Relaxed structures from a DFT study of these cases:
- ZrCl4 adsorbed on a full inhibitor layer of aniline (bound by aniline + OH* → C6H6N* + H2O; 4.2 per nm²) on amorphous HfO2 with 6.7 OH per nm²
- the reaction O-H* + ZrCl4 → O-ZrCl3* + HCl at a full inhibitor layer of aniline (bound by aniline + OH* → C6H6N* + H2O; 4.2 per nm²) on amorphous HfO2 with 6.7 OH per nm²
- the reaction [C6H6N]* + ZrCl4 → Cl* + [C6H6N]ZrCl3 at a full inhibitor layer of aniline (bound by aniline + OH* → C6H6N* + H2O; 4.2 per nm²) on amorphous HfO2 with 6.7 OH per nm²
- ZrCl4 adsorbed on a full inhibitor layer of aniline (bound by aniline + OH* → C6H6N* + H2O; 4.2 per nm²), less one molecule per cell, on amorphous HfO2 with 6.7 OH per nm²
- the reaction O-H* + ZrCl4 → O-ZrCl3* + HCl at a full inhibitor layer of aniline (bound by aniline + OH* → C6H6N* + H2O; 4.2 per nm²), less one molecule per cell, on amorphous HfO2 with 6.7 OH per nm²
- the reaction [C6H6N]* + ZrCl4 → Cl* + [C6H6N]ZrCl3 at a full inhibitor layer of aniline (bound by aniline + OH* → C6H6N* + H2O; 4.2 per nm²), less one molecule per cell, on amorphous HfO2 with 6.7 OH per nm²

They can include metastable forms and reference structures, such as a clean host or a free molecule. Learned potentials proposed many of the starting structures, and made any amorphous part.

A slab (C24H34Hf28N4O59), relaxed in r2SCAN+rVV10 with the first 49 atoms held:
149
Lattice="11.0452 0 0 -0.3012 10.8186 0 0 0 30" pbc="T T F"
H 3.936 6.808 6
O 4.147 7.473 6.655
H 0.503 1.544 7.021
H 2.618 3.776 7.005
O 1.034 0.885 7.479
O 1.971 3.436 7.627
H 6.892 8.544 7.691
O 1.544 9.102 7.87
O 9.528 8.735 8.066
Hf 3.057 7.979 8.209
H 4.377 10.627 8.22
O 2.018 6.307 8.3
O 4.565 9.685 8.312
O 6.901 8.257 8.61
Hf -0.088 9.996 8.559
O 10.165 4.413 8.75
Hf 2.333 1.742 8.914
O 4.261 1.958 8.916
Hf 1.026 4.792 8.981
H 6.879 6.044 8.958
O 9.872 0.572 9.287
O 6.962 5.309 9.578
O 7.571 2.533 9.751
Hf 8.725 8.243 9.782
O 1.72 0.124 9.932
Hf 5.617 9.168 10.042
O 1.548 3.061 10.13
Hf 8.717 4.309 10.109
O 3.958 7.954 10.117
Hf 5.618 2.347 10.356
O 9.403 6.454 10.389
O 10.53 9.066 10.431
O 5.564 0.263 10.567
Hf 8.797 1.012 10.78
O 7.66 9.826 10.836
O 0.983 5.385 10.872
O 5.046 4.194 10.951
O 6.887 7.56 10.973
O 9.74 2.813 11.216
Hf 6.206 5.764 11.69
O 1.466 8.172 11.661
Hf 0.733 10.249 11.7
Hf -0.152 6.857 11.828
Hf 0.517 3.438 11.92
O 7.726 4.499 11.956
O 4.279 2.079 12.061
O 6.846 1.814 12.203
Hf 3.387 7.977 12.179
O 5.192 9.052 12.168
O 9.966 0.186 12.262
O 1 1.493 12.352
O 4.178 6.126 12.353
Hf 5.155 0.297 12.647
O 10.283 5.037 12.591
O 2.79 10.193 12.555
Hf 4.044 3.953 12.818
O 9.397 8.109 12.802
Hf 7.373 8.689 12.761
O 2.07 4.026 13.144
O 6.75 6.886 13.477
O 6.701 10.459 13.512
Hf 7.481 3.154 13.568
O 5.809 4.337 13.614
O 0.438 9.911 13.729
O 0.386 6.869 13.905
Hf 10.778 1.07 13.987
O -0.049 3.155 14.208
O 2.989 8.111 14.241
O 8.853 1.755 14.299
O 4.462 0.041 14.564
Hf 10.245 5.149 14.576
O 3.873 2.81 14.789
O 8.294 4.706 14.82
Hf 10.142 8.617 14.752
Hf 2.232 10.091 14.772
O 7.92 8.745 14.896
O 6.497 1.909 14.957
H 5.718 4.952 14.985
O 1.579 1.225 15.077
Hf 1.875 3.355 15.1
Hf 7.896 0.16 15.175
O 3.185 5.208 15.174
Hf 7.482 6.659 15.388
Hf 1.9 6.826 15.365
O 9.614 10.538 15.375
O 9.496 6.828 15.6
O 0.755 5.035 15.829
Hf 4.85 1.504 15.921
O 5.828 5.392 15.907
O 0.948 8.622 15.863
H 7.617 3.488 16.626
O 6.527 0.164 16.725
N 3.123 10.677 16.852
Hf 4.151 4.905 16.964
H 3.869 10.004 17.045
O 2.62 3.42 17.115
O 3.051 6.757 17.125
H 0.915 0.705 17.254
N 6.934 7.35 17.314
H 9.453 8.207 17.504
H 6.293 10.412 17.512
H 6.029 7.037 17.65
N 5.207 2.927 17.659
C 7.624 3.354 17.697
H 2.214 3.009 17.889
H 9.707 3.812 17.875
H 2.945 7.22 17.967
C 2.845 0.246 18.078
C 1.534 0.74 18.142
C 7.403 8.347 18.139
C 8.748 8.755 18.118
H 4.509 2.656 18.354
C 6.435 3.038 18.361
C 8.8 3.542 18.41
C 9.202 9.775 18.938
H 10.251 10.044 18.898
N 4.469 5.41 18.983
C 6.548 9.007 19.05
H 5.516 8.675 19.127
H 4.308 10.658 19.241
C 3.599 0.236 19.263
C 1.035 1.274 19.326
H 0.018 1.654 19.342
H 5.359 5.027 19.302
H 1.909 6.09 19.329
C 6.468 2.893 19.754
C 8.823 3.417 19.796
C 8.345 10.431 19.816
C 7.016 10.023 19.875
C 3.967 6.266 19.953
C 2.598 6.595 19.999
H 5.551 2.645 20.282
H 9.739 3.587 20.35
H 9.005 0.415 20.447
C 3.086 0.75 20.446
C 1.807 1.296 20.484
C 7.649 3.083 20.46
H 6.332 10.503 20.568
H 5.86 6.588 20.922
C 4.803 6.838 20.928
C 2.111 7.508 20.927
H 1.054 7.75 20.926
H 3.695 0.725 21.343
H 1.412 1.71 21.403
H 7.646 2.977 21.539
C 4.305 7.729 21.864
C 2.959 8.089 21.861
H 4.979 8.156 22.598
H 2.575 8.797 22.585

A slab (C24Cl4H34Hf28N4O59Zr), relaxed in r2SCAN+rVV10 with the first 49 atoms held:
154
Lattice="11.0452 0 0 -0.3012 10.8186 0 0 0 30" pbc="T T F"
H 3.936 6.808 6
O 4.147 7.473 6.655
H 0.503 1.544 7.021
H 2.618 3.776 7.005
O 1.034 0.885 7.479
O 1.971 3.436 7.627
H 6.892 8.544 7.691
O 1.544 9.102 7.87
O 9.528 8.735 8.066
Hf 3.057 7.979 8.209
H 4.377 10.627 8.22
O 2.018 6.307 8.3
O 4.565 9.685 8.312
O 6.901 8.257 8.61
Hf -0.088 9.996 8.559
O 10.165 4.413 8.75
Hf 2.333 1.742 8.914
O 4.261 1.958 8.916
Hf 1.026 4.792 8.981
H 6.879 6.044 8.958
O 9.872 0.572 9.287
O 6.962 5.309 9.578
O 7.571 2.533 9.751
Hf 8.725 8.243 9.782
O 1.72 0.124 9.932
Hf 5.617 9.168 10.042
O 1.548 3.061 10.13
Hf 8.717 4.309 10.109
O 3.958 7.954 10.117
Hf 5.618 2.347 10.356
O 9.403 6.454 10.389
O 10.53 9.066 10.431
O 5.564 0.263 10.567
Hf 8.797 1.012 10.78
O 7.66 9.826 10.836
O 0.983 5.385 10.872
O 5.046 4.194 10.951
O 6.887 7.56 10.973
O 9.74 2.813 11.216
Hf 6.206 5.764 11.69
O 1.466 8.172 11.661
Hf 0.733 10.249 11.7
Hf -0.152 6.857 11.828
Hf 0.517 3.438 11.92
O 7.726 4.499 11.956
O 4.279 2.079 12.061
O 6.846 1.814 12.203
Hf 3.387 7.977 12.179
O 5.192 9.052 12.168
O 9.964 0.188 12.266
O 1.002 1.496 12.356
O 4.169 6.135 12.351
O 10.293 5.044 12.602
O 2.783 10.189 12.572
Hf 5.156 0.309 12.661
Hf 4.038 3.944 12.79
O 9.405 8.099 12.812
Hf 7.376 8.701 12.761
O 2.064 4.094 13.159
O 6.734 6.902 13.477
O 6.691 10.467 13.514
Hf 7.44 3.164 13.583
O 5.789 4.383 13.594
O 0.422 9.901 13.737
O 0.407 6.86 13.94
Hf 10.759 1.068 13.993
O -0.04 3.151 14.205
O 2.989 8.086 14.25
O 8.834 1.776 14.304
O 4.445 0.08 14.578
O 3.864 2.804 14.625
Hf 10.263 5.15 14.589
O 8.294 4.735 14.776
Hf 10.127 8.617 14.77
Hf 2.232 10.097 14.756
O 7.923 8.748 14.874
O 6.437 1.946 14.95
H 5.633 4.969 15.031
O 1.578 1.214 15.057
Hf 1.901 3.338 15.071
Hf 7.856 0.202 15.177
O 3.195 5.162 15.373
Hf 7.457 6.663 15.365
Hf 1.919 6.849 15.415
O 9.582 10.546 15.382
O 9.476 6.826 15.615
Hf 4.745 1.577 15.945
O 0.783 5.002 15.85
O 5.777 5.396 15.944
O 0.961 8.603 15.891
H 7.675 3.744 16.481
O 6.463 0.212 16.697
N 3.097 10.649 16.84
O 2.987 2.995 16.956
H 3.844 9.96 16.957
Hf 4.149 4.91 17.096
O 3.313 6.929 17.122
H 1.066 1.075 17.229
N 6.777 7.466 17.209
H 5.763 7.5 17.282
C 7.806 3.484 17.516
H 9.876 4.059 17.547
H 6.27 10.511 17.516
N 5.413 2.963 17.661
H 2.54 2.694 17.765
H 9.354 7.559 17.834
H 3.068 7.393 17.93
C 2.326 10.654 18.022
C 1.445 0.585 18.116
C 9.043 3.66 18.123
C 7.354 8.302 18.129
C 6.71 3.011 18.242
H 4.798 2.597 18.395
C 8.74 8.272 18.37
H 5.506 9.167 18.808
C 6.586 9.189 18.913
Cl 2.026 4.984 18.951
H 5.88 4.758 19.105
H 3.616 9.314 19.103
C 2.713 9.914 19.147
N 5.053 5.354 19.193
C 0.739 0.655 19.308
H 10.876 1.244 19.345
C 9.309 9.083 19.334
C 9.226 3.362 19.47
H 10.375 9.015 19.504
C 6.914 2.67 19.587
H 10.184 3.535 19.946
C 7.168 10.007 19.871
H 7.509 5.859 20.108
C 5.421 6.376 20.087
C 8.539 9.97 20.085
H 6.089 2.284 20.174
C 8.154 2.85 20.19
H 3.407 7.172 20.282
C 1.989 9.971 20.33
Cl 3.469 2.313 20.449
C 0.864 10.776 20.431
H 6.538 10.663 20.46
C 6.739 6.468 20.572
C 4.418 7.154 20.693
H 8.996 10.607 20.831
Zr 3.682 4.638 20.907
H 8.267 2.605 21.24
H 2.316 9.395 21.187
H 0.619 0.019 21.364
C 7.031 7.285 21.638
C 4.732 7.971 21.79
H 8.05 7.342 22
Cl 1.943 5.427 22.311
C 6.024 8.028 22.265
H 3.95 8.545 22.269
Cl 5.311 4.23 22.581
H 6.262 8.651 23.118
